Simulation summary

[spin-polarised G0W0@HSE06 (with r2SCAN+U's spin-orbit coupling added)] Ni₄SrO₈ in R-3m, #166: exchange splitting of the conduction band minimum from G0W0 on top of HSE06 including spin-orbit coupling = 0.00 eV, SOC-corrected G₀W₀ bandgap (HSE06 starting point) = 2.17 eV, energy of the lowest unoccupied d state above the CBM (G0W0 on HSE06, with SOC) = 0.00 eV